Calculated properties

* bare CoSi2(111), ending in a Si-Co-Si trilayer, surface Si atom (bonded to 3 Co and Si, and to C of the adsorbate; level with the adsorbate-free surface's top heavy atom; one of 2 alike) beside intact adsorbed C2H2, coverage 0.91 per nm²: r²SCAN ΔSCF on r²SCAN+rVV10 geometries (remark: its lab check passed, but had no case like this) Si 2p3/2 binding energy (referenced to the Fermi level, calibrated to one measured line) 99.00 eV, binding energy offset of the silicon 2p3/2 photoemission peak from the substrate's own peak -0.39 eV, initial-state contribution to the Si 2p3/2 core-level shift relative to the substrate peak -0.38 eV, Si 2p3/2 XPS shift due to final-state effects, measured from the substrate's own peak -0.01 eV
* gas-phase dissociative ionization e⁻ + ZnHPh → ZnPh + H⁺ + 2 e⁻: r²SCAN-D4//ωB97X-D3(BJ) (remark: not checked against measurements) thermochemical threshold at 0 K 16.89 eV
* an O vacancy with added N near the interface of amorphous Al2O3 on amorphous InGa3Zn2O8, 1.2 Å into the amorphous Al2O3 from interface 1: HSE (remark: one site in one model) total spin moment in charge state +1 0.00 Bohr magnetons, shortest bond distance from the N atom, to a neighbouring O, charge state +1 1.492 Å, IAO charge on the nitrogen atom (q = +1) -0.69 e
* electron-attachment-induced cleavage of vapor-phase ReO2Cl3 into neutral ReOCl3 and the atomic oxygen anion: PBE0-D3(BJ)//ωB97X-D3(BJ) (remark: not checked against measurements) thermochemical threshold at 0 K 3.02 eV
* dissociative electron attachment to gas-phase BCl2(O2CH) forming O2CH⁻ and BCl2: r²SCAN-D4//ωB97X-D3(BJ) (remark: not checked against measurements) thermochemical threshold at 0 K 1.90 eV
* gaseous MnI2⁻, anion of: manganese diiodide: ωB97M-V//ωB97X-D3(BJ) ground-state 2S + 1 value 5
* cleavage of the In–O bond by aqueous HF2⁻ in the In(OH)F(H2O)-OIn(OH)2(H2O) cluster model of In2O3, 3 additional explicit H₂O, etchant at 1 mol L⁻¹, path starting with binding of the new group at the metal center: r²SCAN-D4/SMD//B3LYP-D4 (remark: this method missed its lab check; includes the metal's uptake of water; the metal may hold too few waters; forms with a further bridge, which can be much lower, were left out) free energy of the pre-reaction complex with respect to the isolated reactants at 25 °C -86.4 kJ/mol, ΔG(TS1) vs. separated reactants (In-F forms, In-O breaks, 25 °C) -51.4 kJ/mol, ΔG(INT) relative to isolated reactants (bond unbroken, new metal-bound group other than H₂O, T = 25 °C) -100.9 kJ/mol, product-complex free energy at 25 °C, referenced to the free reactants -63.1 kJ/mol
* LuRh3B2 (space group P6/mmm), r2SCAN structure: HSE (ρ₀λ)_a, constant mean free path 31.1 ×10⁻¹⁶ Ω m², resistivity–mean free path product for transport along c, constant-λ approximation 5.69 ×10⁻¹⁶ Ω m², resistivity × mean free path (constant MFP, based on direction-averaged conductivity) 12.5 ×10⁻¹⁶ Ω m²
* La-substituted GaN in the layered hexagonal phase, kept flat, with La at 8.33% cation-site occupancy, on a wurtzite-phase (0001) template at +1% epitaxial strain, single quasirandom Ga44La4N48 supercell: r²SCAN+rVV10 (remark: not checked against measurements) unit-cell edge length a 3.281 Å, c-axis lattice parameter 5.157 Å
* otherwise uncovered (10-10) GaN at a lateral lattice strain of +3.0%, reaction H* + H* → H2(g) (recombinative desorption) at two bonded surface atoms (Ga-H and N-H), 1.40 nm² supercell: transition-state theory on RPBE//r²SCAN+rVV10 (remark: r2SCAN+rVV10 missed its lab check on barriers) log10 k (k in s⁻¹) at 700 °C 2.0, log10 k (k in s⁻¹) at 900 °C 4.0, log10 k (k in s⁻¹) at 1100 °C 5.4
* clean InN(10-10), reaction Si (adatom) + In (top layer) → Si (top layer) + In (adatom) (incorporation of an adatom), 1.61 nm² cell: HSE06-D3(BJ)//r²SCAN+rVV10 (remark: not checked against measurements; its electronic state is in doubt) incorporation energy, with negative values meaning that incorporation is favored -2.74 eV
* gaseous WI6: PBE0-D3(BJ) permanent dipole moment 0.01 D, HOMO eigenvalue -7.17 eV, calculated frontier orbital energy gap 2.15 eV, E_ZPE 9.4 kJ/mol, S°(298 K) 518 J/(mol K), strongest IR band position (harmonic) 182 cm-1